MoSe₂, freestanding sheet, 2L, parallel orientation, Se eclipsing Se; HSE06@PBE; ionization energy 5.44 eV